First-principles data

compound, case, theory, remark, result
V_In near the interface of coherently strained In0.5Ga0.5As on InP(001), "0.8 Å from interface 1 on the InP side, at a site with 2 As and 2 P nearest neighbours", TASK, one site in one model; the defect moves or rebonds away from this site; not converged with the cell's size; the same calculation in HSE06 missed its lab check, transition level above valence band of In0.5Ga0.5As (+1/-2) 0.32 eV
As on Ga's site with added H near the interface of Al2O3 on cation-terminated In0.5Ga0.5As(001), "9.3 Å into In0.5Ga0.5As from its cation-terminated (001) underside, which forms interface 2 with Al2O3", TASK, one site in one model; a metastable level in HSE06; the passivant doesn't stay bonded at the defect; the same calculation in HSE06 missed its lab check, transition level above valence band of In0.5Ga0.5As (+1/0) 0.59 eV
V_As near the interface of coherently strained In0.5Al0.5As on In0.5Ga0.5As(001), "0.7 Å into the In0.5Ga0.5As from interface 1, at a site bonded to 1 Al + 1 Ga + 2 In", HISS, one site in one model; a metastable level in HSE06; the same calculation in HSE06 missed its lab check, transition level above valence band of In0.5Ga0.5As (+3/+2) 0.15 eV